Simulation summary

KNbO3 [Amm2] (-2% uniaxial strain along [100]) was studied in DFT (PBE), where its elastic strain energy equals 3.954 meV per atom and its uniaxial stress σ (positive in tension) equals -4.568 GPa.
Within DFT (PBE), ordered In0.5Ga1.5O3 [Cm, monoclinic] (ε_biax = -1% in the (010) plane) is found to have an elastic strain energy of 2.078 meV per atom and a mean in-plane stress (negative in compression) of -2.822 GPa.